{"formula": "SrCa5O6", "sg": "C2/m", "xc": "r2SCAN", "energy of formation [eV/atom]": -3.16}